With PBEsol, we obtain for PtNi3Ge4 (#123) a lattice constant a of 2.983 Å, a lattice constant c of 11.97 Å, a density of 10.32 g/cm³, a mean distance to the nearest neighbour of 2.562 Å, a shortest distance from Ge to its first shell of neighbours of 2.520 Å and a longest distance from Ge to its first shell of neighbours of 3.360 Å.

Calculations on Cu2SnWO6 (#148) with PET-OMat-S (machine-learned potential) yield a lowest optical phonon at the zone centre (negative if imaginary) of 76.92 cm⁻¹.

Calculations on ScPb2NbO6 (#38) with PBE yield a volume of 14.4 Å³/atom.

With MACE-MPA-0 (machine-learned potential), we obtain for Ti3CuAl2 (#10) (-1% biaxial strain in the (001) plane) a volume of 15.4 Å³/atom.